Task: estimate the r2SCAN meta-GGA result for a Ga-on-B substitution (GaB) in Pt$_{7}$Ba$_{3}$B$_{2}$ (C2/m) (1 in 6).
Answer: substitution energy 0.12 eV

Q: What does r2SCAN+D4 give for the (100) surface of MgCd2Hg2S5 (I-4m2) (6.2 Å film)?
A: The surface energy is 0.53 J/m2.

Task: estimate the AM05 result for a neutral In self-interstitial ($\mathrm{In_{i}}$) in AlInCu$_{2}$O$_{4}$ (Pmma) (32-atom cell).
Answer: theoretical gap between filled and empty levels 0.000 eV

Q: What does r2SCAN meta-GGA give for Ga$_{3}$InN$_{3}$As (Cm)?
A: The formation energy is -0.14 eV/atom.

Task: estimate the DFT (PBEsol) result for the (1 0 0) surface plane of Pd$_{7}$ScGe$_{2}$ (I4/mmm) (6.0 Å film).
Answer: surface energy 1.62 J/m2

Task: estimate the HSE06+D3(BJ) result for a neutral Ta vacancy in Ta2Sn3Se10 (P-1) (30-atom cell).
Answer: density of states within about 0.4 eV of the Fermi level 0.209 states/eV per atom

Task: estimate the optB88-vdW result for the (110) surface of HfZr2TiN4 (P4mm) (11.2 Å film).
Answer: theoretical band gap 0.00 eV

Task: estimate the r2SCAN meta-GGA result for the neutral S vacancy (VS) (next to 2 Pb and 4 Sn) in Sn$_{2}$Pb$_{2}$S$_{3}$Te (P-1) (32-atom cell).
Answer: mean outward shift of the defect site's first shell of neighbours -0.097 Å and largest shift of a host atom 0.645 Å

Q: What does HSE06 hybrid DFT give for Ta$_{2}$Cr$_{2}$C$_{3}$ (P-1)?
A: The density of states within about 0.4 eV of the Fermi level is 0.329 states/eV per atom.

Task: estimate the DFT (PBEsol) result for a Pd-on-vanadium substitution ($\mathrm{Pd_{V}}$) in zircon VLuO$_{4}$ (1 in 6).
Answer: substitution energy 10.57 eV

Q: What does HSE06 hybrid DFT give for a Zr-on-Y substitution (ZrY) in HfSc$_{4}$Y (Amm2) (1 in 6) (remark: doubtful: it includes the strain energy of another functional's geometry)?
A: The substitution energy is -0.13 eV.

Task: estimate the r2SCAN meta-GGA result for PdTa (P4/nmm).
Answer: lattice constant a 3.291 Å, lattice constant c 6.076 Å, density 14.50 g/cm³, mean distance to the nearest neighbour 2.698 Å and mean distance from Ta to its 14 nearest neighbours 2.978 Å